Ru5Pt (space group P-6m2)
functional: PET-OMat-S (machine-learned potential)
stiffness matrix element C44: 110.1 GPa
ν_VRH: 0.288
longitudinal sound speed in the polycrystalline material: 5.855 km s⁻¹
transverse wave speed cT in a polycrystalline solid: 3.197 km s⁻¹
elastic-constant Debye temperature TD: 439.5 K

Li2ZrMoO6 (space group R3)
functional: PET-OMat-S (machine-learned potential)
stiffness matrix element C44: 60.34 GPa
ν_VRH: 0.253
longitudinal sound speed in the polycrystalline material: 6.415 km s⁻¹
transverse wave speed cT in a polycrystalline solid: 3.689 km s⁻¹
elastic-constant Debye temperature TD: 548.4 K